DFT results

Crystal, Space group, Theory, Bulk modulus [GPa]
Zr2NbSi2, #12, r2SCAN meta-GGA, 144
Sn3Sb2SeI4, #160, r²SCAN+rVV10, 20
HfFeSn, #216, r2SCAN meta-GGA, 111
KNa3Ni8Co4O16, Cmmm, r²SCAN+U+rVV10, 188